Computed values

- MgTiFe4 (space group F-43m): DFT (PBEsol) (remark: doubtful) bulk modulus B0 165 GPa
- Cu2AgIn4 (space group R-3m): DFT (PBEsol) bulk modulus B0 75 GPa
- V7Rh6 (space group R-3m): SevenNet-0 (machine-learned potential) bulk modulus B0 228 GPa
- In3Se2S (space group P3m1): rev-vdW-DF2 bulk modulus B0 27 GPa
- LaRu2CP (space group Cmcm): SevenNet-0 (machine-learned potential) bulk modulus B0 169 GPa
- Ru4Co2PdNi (space group Amm2): DFT (PBEsol) bulk modulus B0 274 GPa
- AgAlTiO4 (space group I-4): MACE-MPA-0 (machine-learned potential) bulk modulus B0 40 GPa
- Zr2Co2GeSb (space group I-42d): MACE-MPA-0 (machine-learned potential) bulk modulus B0 150 GPa
- Co4Cu3 (space group I4/mmm), using the Co4Pt3 cell parameters: DFT (r2SCAN) bulk modulus B0 82 GPa
- C3GeSi10 (space group R3m): SevenNet-l3i5 (machine-learned potential) bulk modulus B0 110 GPa
- K5AgO2Se (space group P4/mmm), using the K5AgO2Po cell parameters: hybrid DFT (HSE06) bulk modulus B0 18 GPa
- Mn5Co (space group P-62m): MACE-MPA-0 (machine-learned potential) bulk modulus B0 182 GPa
- YZn2Al (space group P63/mmc): DFT (r2SCAN) bulk modulus B0 78 GPa
- Ti6PdSe2 (space group P-62m), using the Zr6PdSe2 cell parameters: DFT (r2SCAN) bulk modulus B0 44 GPa
- Pb2SeS3 (space group Pmc21): PET-MAD-S 1.6 (machine-learned potential) bulk modulus B0 50 GPa
- CdHg2ZnS4 (space group P3m1): SevenNet-l3i5 (machine-learned potential) bulk modulus B0 54 GPa